Computed values

delafossite AgTaN2 (R-3m), +2% biaxial strain in the (0001) plane, other dimensions held
functional: DFT-r2SCAN
orientationally averaged effective hole mass (harmonic average): 0.346 m_0
energy relative to the unstrained structure: 14.37 meV atom⁻¹
average in-plane stress (tensile positive): 8.510 GPa